SrCaNI (112̄0) surface (space group R3̄m, no. 166), 5.8 Å film | r2SCAN+D3(BJ)-ATM+SOC (remark: doubtful: it includes the strain energy of another functional's geometry) | specific surface energy: 0.77 J/m²
Ti₂Mo₄Si₅ (space group C2/c, no. 15) | r2SCAN+SOC | DOS within ~0.4 eV of E_F: 0.581 states/eV per atom
ZrIn₂Al (100) surface (space group I4/mmm, no. 139), 10.3 Å film | r2SCAN meta-GGA | specific surface energy: 1.38 J/m²
Ni₂CuAl (space group R3̄m, no. 166), Si-for-Al substitution (SiAl), 25% Si | BEEF-vdW | DOS within ~0.4 eV of E_F: 0.988 states/eV per atom
CoCu2Al (space group R3m) | PET-OMat-S (machine-learned potential) | elastic modulus C44: 52.26 GPa | Poisson's ratio from the Hill-averaged bulk and shear moduli: 0.334 | polycrystalline P-wave velocity: 5.298 km s⁻¹ | shear sound speed (polycrystalline): 2.646 km s⁻¹ | Debye temperature derived from elastic moduli: 383.4 K
V₂Se₃SH₂ (space group Pm, no. 6) | rev-vdW-DF2 (remark: doubtful) | average electron effective mass: 0.84 m₀
HPbOI (space group C2/m, no. 12), isolated sheet, 2 layers | DFT-LDA | E_vac − E_VBM: 5.96 eV
CdZn₂S₃ (112̄0) surface (space group R3m, no. 160), 3.9 Å film | vdW-DF2 | E_vac − E_VBM: 6.46 eV
MgBeSn2As4 (space group I-4), Sr substituting for Mg, 1 in 4 | r2SCAN meta-GGA | cell parameter a: 5.867 angstrom | unit-cell edge length c: 11.89 angstrom | ⟨d⟩ from the doped site to its 4 NNs: 2.876 angstrom | per-atom volume change ΔV/V_0: 3.070 %
YbPb₃ (111) surface (space group Pm3̄m, no. 221), 5.6 Å film | BLYP (remark: doubtful: it includes the strain energy of another functional's geometry) | specific surface energy: 0.20 J/m²
MgCdSe₂ (010) surface (space group Cm, no. 8), 6.4 Å film | HSE06 hybrid DFT | theoretical direct band gap: 2.956 eV
KTlS (100) surface (space group P2₁/m, no. 11), 11.1 Å film | HSE06 hybrid DFT | specific surface energy: 0.15 J/m²
Ag₂AlGaTe₄ (space group P2₁, no. 4) | PET-OMat-S (machine-learned potential) | G_Hill: 14.70 GPa | Young's modulus (Voigt–Reuss–Hill average): 38.30 GPa | highest zone-center phonon frequency of the computed cell: 317.6 cm⁻¹ | alloy formation enthalpy from the P21/c parent compounds AgGaTe₂ and AgAlTe₂: -0.217 meV/atom | Poisson's ratio from the Hill-averaged bulk and shear moduli: 0.303 | polycrystalline P-wave velocity: 3.075 km s⁻¹
MgZn₅SeTe₅ (space group P3m1, no. 156), neutral Mg interstitial (Mgᵢ), 36-atom cell, from the pure elements | DFT (PBEsol) | defect formation energy: 1.63 eV
Ca₂NiO₄ (space group Fd3̄m, no. 227) | r2SCAN meta-GGA | incompressibility: 122 GPa
Cs₂MnSe₂ (space group Ibam, no. 72) | r2SCAN meta-GGA (remark: not the ground state) | largest single-site spin moment (m_max): 4.450 μ_B